Calculated properties

HSE06@PBE predicts that S₂SeZn₃ [No. 21] (-2.4% uniaxial deformation along [010]) has a calculated minimum vertical band gap of 2.040 eV.

rigid-ion Morse (force field) predicts that Cr₂MnO₄ [No. 109] (under biaxial strain of +3% in the (100) plane, other dimensions fixed) (remark: doubtful) has a total energy per atom referenced to zero strain of 22.11 meV per atom and a ⟨σ∥⟩ (tension positive) of 10.12 GPa.

DFT (PBEsol) predicts that Ge₃PbSi₂ [No. 8] (at the lattice parameters of SnSi₂Ge₃) has an avg. NN distance rNN of 2.418 Å and a Pb-site bond length averaged over the 4 nearest neighbours of 2.626 Å.

GLLB-SC gives AlGa₂O₆Sc [No. 146] (+2.4% strain along [0001], no Poisson relaxation) a hole conductivity effective mass (directional harmonic mean) of 2.848 m_e.

DFT (PBE) gives a 2D sheet of Bi₃SbTe₆ (-2.4% uniaxial strain along the shortest lattice vector) a calculated Eg of 0.85 eV.

DFT (PBEsol) predicts that InTi [No. 221] has a calculated Eg of 0.00 eV.

DFT (PBE) predicts that Au₄MnO₄ [No. 121] (+1.5% uniaxial deformation along [001]) has a magnetization M of 0.08 μB/atom.

rev-vdW-DF2 predicts that Sn2AsBr [Amm2] has an average volume per atom of 27.8 Å^3/atom.